Calculated properties

Formula & Symmetry & Case & Method & Remark & Calculated band gap [eV] & measured \\
\hline
CaSiN2 & I-42d & (110) slab, film thickness 3.7 Å & PBEsol & - & 2.22 & bulk CaSiN2 (orthorhombic, Pbca): optical gap = 4.16 eV (approximate value, diffuse reflection spectrum) \\
PdF4 & Cmce & sheet, 2 layers & HSE06+D3(BJ) & doubtful & 0.86 & - \\
Ag2Cu3 & - & (101) film, about 8 Å thick, with Ti for the outermost Ag & HSE06 & - & 0.00 & - \\
TaVB4 & P6/mmm & (11-20) surface, 9.1 Å film & r2SCAN+D3(BJ)-ATM+SOC & - & 0.00 & - \\
Ca2ZnNAs & P21/m & - & HSE06 & - & 1.53 & - \\
MgCd2HgSe4 & I-42m & - & B1WC & - & 1.53 & - \\
Zr3Pd3PtAs4 & Cm & - & AM05 & - & 0.73 & - \\
PtTeSeS3 & P1 & - & HSEsol & doubtful & 0.35 & - \\
BaMo2F8 & Immm & (010) slab, film thickness 4.2 Å & r²SCAN & not the ground state & 2.08 & - \\
CsCl-type LaTl & - & (110) slab, film thickness 11.1 Å & HSE06 & - & 0.00 & - \\
ordered Cd0.5Hg0.5Te & Pnma & - & PBEsol & - & 0.24 & - \\
MgSc2Au2 & P4/mbm & (100) slab, film thickness 19.1 Å & MS-B86bl & - & 0.00 & - \\
LaRhAsF & P4/nmm & (101) slab, film thickness 10.9 Å & HSE12s & - & 0.00 & - \\
CsKSe & P4/nmm & - & PBE0 & - & 3.58 & - \\
Mo2InGaO8 & C2 & - & PBEsol & - & 0.00 & - \\
Mg5Rh6Te & Cmmm & (010) slab, film thickness 13.1 Å & PBEsol & - & 0.00 & - \\
Sc2PdCu2 & I4/mmm & (110) slab, film thickness 11.6 Å & HSE06 & - & 0.00 & - \\
Ca4Ag3AuPb8 & I-42m & - & PBEsol & - & 0.00 & - \\
ZnGaNO & Pmc21 & - & HSE12s & - & 2.92 & - \\
PoBiBr & P3m1 & - & HSE06+D3(BJ) & - & 1.18 & - \\
MgPdGa & Pnma & - & HSE06 & - & 0.00 & - \\
PtIn5 & I4/mcm & - & HSE06 & - & 0.00 & - \\
rutile TiO2 & - & (110) slab, film thickness 13.0 Å & HSE06 & - & 3.56 & bulk TiO2 (rutile, P42/mnm): band gap = 3.0 eV (bulk) \\
CuInS2 & Pnma & - & r²SCAN & - & 0.68 & CuInS2 (chalcopyrite, I-42d): band gap = 1.5 eV \\